## SnGa₃Zn₄Sr₂ in P4̄m2
PET-MAD-S 1.6 (machine-learned potential) results
Voigt–Reuss–Hill shear modulus: 30.69 GPa
aggregate Young's modulus Y (VRH): 77.48 GPa
single-crystal elastic constant C11: 95.52 GPa
single-crystal elastic constant C12: 21.09 GPa
single-crystal elastic constant C13: 41.30 GPa
single-crystal elastic constant C33: 92.83 GPa

## IrVGe in P4̄2m
PET-OMat-S (machine-learned potential) results
Voigt–Reuss–Hill shear modulus: 58.84 GPa
aggregate Young's modulus Y (VRH): 159.1 GPa
single-crystal elastic constant C11: 249.9 GPa
single-crystal elastic constant C12: 142.2 GPa
single-crystal elastic constant C13: 147.7 GPa
single-crystal elastic constant C33: 241.4 GPa

## SnMgF₆ in P312
PBEsol results
Voigt–Reuss–Hill shear modulus: 33.09 GPa
aggregate Young's modulus Y (VRH): 80.89 GPa
single-crystal elastic constant C11: 72.88 GPa
single-crystal elastic constant C12: 25.90 GPa
single-crystal elastic constant C13: 35.51 GPa

## La2Ru2Al2C in C2/m
PET-OMat-S (machine-learned potential) results
Voigt–Reuss–Hill shear modulus: 35.87 GPa
aggregate Young's modulus Y (VRH): 93.82 GPa
Voigt-Reuss-Hill Poisson ratio ν_VRH: 0.308
aggregate compressional wave velocity V_P: 4.500 km s⁻¹
transverse elastic wave velocity in the polycrystal: 2.370 km s⁻¹
elastic Debye temperature θ_D: 289.3 K

## FeHfGe in P6₃/mmc
MACE-MPA-0 (machine-learned potential) results
Voigt–Reuss–Hill shear modulus: 40.34 GPa
aggregate Young's modulus Y (VRH): 109.6 GPa
single-crystal elastic constant C11: 224.0 GPa
single-crystal elastic constant C12: 147.4 GPa
single-crystal elastic constant C13: 81.91 GPa
single-crystal elastic constant C33: 148.2 GPa

## Ga₂In₄P₃As₃ in P4̄m2
PBEsol results
Voigt–Reuss–Hill shear modulus: 33.42 GPa
aggregate Young's modulus Y (VRH): 85.55 GPa
single-crystal elastic constant C11: 115.9 GPa
single-crystal elastic constant C12: 27.88 GPa
single-crystal elastic constant C13: 49.71 GPa

## Au₃Cu₃Pd₂ in P2/m
EAM (force field) results
Voigt–Reuss–Hill shear modulus: 37.15 GPa
aggregate Young's modulus Y (VRH): 103.1 GPa
Voigt-Reuss-Hill Poisson ratio ν_VRH: 0.388
aggregate compressional wave velocity V_P: 3.799 km s⁻¹
transverse elastic wave velocity in the polycrystal: 1.625 km s⁻¹
elastic Debye temperature θ_D: 223.3 K

## Co6PdFe in Pmm2
PET-OMat-S (machine-learned potential) results
Voigt–Reuss–Hill shear modulus: 89.05 GPa
aggregate Young's modulus Y (VRH): 224.7 GPa
Voigt-Reuss-Hill Poisson ratio ν_VRH: 0.262
aggregate compressional wave velocity V_P: 5.422 km s⁻¹
transverse elastic wave velocity in the polycrystal: 3.080 km s⁻¹
elastic Debye temperature θ_D: 452.9 K

## IrLaCa₂ in Cmcm
SevenNet-0 (machine-learned potential) results
Voigt–Reuss–Hill shear modulus: 12.04 GPa
aggregate Young's modulus Y (VRH): 31.79 GPa
Voigt-Reuss-Hill Poisson ratio ν_VRH: 0.320
aggregate compressional wave velocity V_P: 2.905 km s⁻¹
transverse elastic wave velocity in the polycrystal: 1.495 km s⁻¹
elastic Debye temperature θ_D: 157.5 K

## CeTeF in P6₃/mmc
SevenNet-l3i5 (machine-learned potential) results
Voigt–Reuss–Hill shear modulus: 31.26 GPa
aggregate Young's modulus Y (VRH): 77.95 GPa
single-crystal elastic constant C11: 108.3 GPa
single-crystal elastic constant C12: 49.30 GPa
single-crystal elastic constant C13: 23.45 GPa
single-crystal elastic constant C33: 71.59 GPa

## Cd2SeTe in R3m
PBEsol results
Voigt–Reuss–Hill shear modulus: 14.51 GPa
aggregate Young's modulus Y (VRH): 39.40 GPa
single-crystal elastic constant C11: 69.81 GPa
single-crystal elastic constant C12: 35.95 GPa
single-crystal elastic constant C13: 32.34 GPa
single-crystal elastic constant C33: 73.94 GPa

## Sr₄As₂O in I4mm
PBEsol results
Voigt–Reuss–Hill shear modulus: 33.99 GPa
aggregate Young's modulus Y (VRH): 83.42 GPa
single-crystal elastic constant C11: 113.1 GPa
single-crystal elastic constant C12: 17.94 GPa
single-crystal elastic constant C13: 26.46 GPa

## Ni₃Ti in R3̄m
PET-OMat-S (machine-learned potential) results
Voigt–Reuss–Hill shear modulus: 89.17 GPa
aggregate Young's modulus Y (VRH): 232.2 GPa
relative total energy (I4/mmm phase taken as zero): -47.38 meV per atom
Voigt-Reuss-Hill Poisson ratio ν_VRH: 0.302
aggregate compressional wave velocity V_P: 6.283 km s⁻¹
transverse elastic wave velocity in the polycrystal: 3.345 km s⁻¹

## GaCo₃Ru₂ in Cmmm
PET-OMat-S (machine-learned potential) results
Voigt–Reuss–Hill shear modulus: 64.91 GPa
aggregate Young's modulus Y (VRH): 176.4 GPa
Voigt-Reuss-Hill Poisson ratio ν_VRH: 0.359
aggregate compressional wave velocity V_P: 5.389 km s⁻¹
transverse elastic wave velocity in the polycrystal: 2.530 km s⁻¹
elastic Debye temperature θ_D: 367.8 K

## Sn₂LuLa₂ in Immm
SevenNet-l3i5 (machine-learned potential) results
Voigt–Reuss–Hill shear modulus: 21.47 GPa
aggregate Young's modulus Y (VRH): 56.45 GPa
Voigt-Reuss-Hill Poisson ratio ν_VRH: 0.315
aggregate compressional wave velocity V_P: 3.336 km s⁻¹
transverse elastic wave velocity in the polycrystal: 1.735 km s⁻¹
elastic Debye temperature θ_D: 181.8 K

## SnSe in P6̄m2
PET-OMat-S (machine-learned potential) results
Voigt–Reuss–Hill shear modulus: 11.58 GPa
aggregate Young's modulus Y (VRH): 31.82 GPa
single-crystal elastic constant C11: 44.12 GPa
single-crystal elastic constant C12: 35.10 GPa
single-crystal elastic constant C13: 33.84 GPa
single-crystal elastic constant C33: 113.3 GPa
measured: SnSe (α, Pnma): shear modulus = 16 GPa, Young's modulus = 39 GPa

## NpSbS in P4/nmm
PET-OMat-S (machine-learned potential) results
Voigt–Reuss–Hill shear modulus: 47.23 GPa
aggregate Young's modulus Y (VRH): 113.8 GPa
single-crystal elastic constant C11: 130.9 GPa
single-crystal elastic constant C12: 80.67 GPa
single-crystal elastic constant C13: 9.71 GPa
single-crystal elastic constant C33: 127.6 GPa

## TiMnLaSi₂ in I4̄m2
MACE-MPA-0 (machine-learned potential) results
Voigt–Reuss–Hill shear modulus: 55.37 GPa
aggregate Young's modulus Y (VRH): 138.9 GPa
single-crystal elastic constant C11: 137.0 GPa
single-crystal elastic constant C12: 69.18 GPa
single-crystal elastic constant C13: 68.03 GPa
single-crystal elastic constant C33: 168.8 GPa

## Cu₃PTe₄ in P4̄3m
MACE-MPA-0 (machine-learned potential) results
Voigt–Reuss–Hill shear modulus: 13.58 GPa
aggregate Young's modulus Y (VRH): 37.02 GPa
single-crystal elastic constant C11: 59.67 GPa
single-crystal elastic constant C12: 37.79 GPa
single-crystal elastic constant C44: 15.69 GPa
Voigt-Reuss-Hill Poisson ratio ν_VRH: 0.363

## W2RuPt in P4/mmm, on the lattice of W2RuNi
PET-OMat-S (machine-learned potential) results
Voigt–Reuss–Hill shear modulus: 201.3 GPa
aggregate Young's modulus Y (VRH): 519.0 GPa
single-crystal elastic constant C11: 553.4 GPa
single-crystal elastic constant C12: 356.8 GPa
single-crystal elastic constant C13: 299.2 GPa
single-crystal elastic constant C33: 673.2 GPa

## Al₂Lu₆O in Fm3̄m
MACE-MPA-0 (machine-learned potential) results
Voigt–Reuss–Hill shear modulus: 39.01 GPa
aggregate Young's modulus Y (VRH): 99.08 GPa
single-crystal elastic constant C11: 107.8 GPa
single-crystal elastic constant C12: 53.73 GPa
single-crystal elastic constant C44: 49.90 GPa
Voigt-Reuss-Hill Poisson ratio ν_VRH: 0.270

## RuVLiSi in F4̄3m, on the lattice of LiTaRuSi
PET-OMat-S (machine-learned potential) results
Voigt–Reuss–Hill shear modulus: 68.32 GPa
aggregate Young's modulus Y (VRH): 170.4 GPa
single-crystal elastic constant C11: 170.4 GPa
single-crystal elastic constant C12: 83.25 GPa
single-crystal elastic constant C44: 92.37 GPa
Voigt-Reuss-Hill Poisson ratio ν_VRH: 0.247

## Ru₃Ti₅ in Im3̄m
PET-OMat-S (machine-learned potential) results
Voigt–Reuss–Hill shear modulus: 57.17 GPa
aggregate Young's modulus Y (VRH): 154.2 GPa
single-crystal elastic constant C11: 274.4 GPa
single-crystal elastic constant C12: 117.9 GPa
single-crystal elastic constant C44: 46.24 GPa
Voigt-Reuss-Hill Poisson ratio ν_VRH: 0.349

## SnCdAgCuSe₂Te₂ in P1
PET-MAD-S 1.6 (machine-learned potential) results
Voigt–Reuss–Hill shear modulus: 16.04 GPa
aggregate Young's modulus Y (VRH): 43.20 GPa
Voigt-Reuss-Hill Poisson ratio ν_VRH: 0.347
aggregate compressional wave velocity V_P: 3.424 km s⁻¹
transverse elastic wave velocity in the polycrystal: 1.658 km s⁻¹
elastic Debye temperature θ_D: 180.5 K